DFT results

When an O atom (bonded to 1 Ga and 2 Zn; 2.90 Å from the defect) at interstitial H (charge +1; as a hydroxyl; nearest metals Zn at 2.4 Å, In at 2.7 Å, Zn at 2.9 Å, Ga at 3.0 Å and Zn at 3.0 Å) in a-InGaZnO₄ (cooling rate 3 K/ps) is calculated with r2SCAN meta-GGA (remark: such values missed their lab check; a learned potential made the glass; includes a lasting rearrangement of the glass), the C_Q (e²qQ/h) of ¹⁷O is 3.48 MHz and the asymmetry parameter η of the electric field gradient tensor is 0.26.
We ran r²SCAN+rVV10 on the band of the scissor of NH2 bonded to Si (7 modes per cell) at the reacting site before the step N-H* + MoCl5 → N-MoCl4* + HCl on β-Si3N4(0001) with 6.0 NH2 and 6.0 NH per nm² (1.5 nm² cell) (remark: such values missed their lab check in r2SCAN+rVV10) and found that its intensity-weighted harmonic frequency ΣI_iω_i/ΣI_i is 1533 cm⁻¹ and its harmonic freq. (deuterated, H → D) is 1147 cm⁻¹.
We ran transition-state theory on optB88-vdW//r²SCAN+rVV10 on tetrakis(tert-butoxo)hafnium adsorbed on AlN(0001) with a mixed 3:1 NH₂:NH₃ termination, one group on every top Al atom (lateral cell area 1.00 nm², under 10 Pa of gas) (remark: not checked against measurements; crowded by its periodic images; the polar slab has an unscreened field) and found that its base-10 logarithm of the equilibrium fractional coverage of the intact adsorbate at 250 °C, without reactions is -1.9.
When the gas-phase formation of CoCl(CO)₃ and Al(CH₂CHCH₂)(CH₃)₂ from Co(CH₂CHCH₂)(CO)₃ and Al(CH₃)₂Cl via ligand exchange is calculated with ωB97X-D3(BJ), the TS entropy at 298 K and 1 bar relative to separated reactants (singlet pathway, step 1 of 2) is -179.9 J/(mol K) and the ZPE contribution to ΔH‡ referenced to infinitely separated reactants (singlet channel, step 1 of 2) is 0.5 kJ mol⁻¹.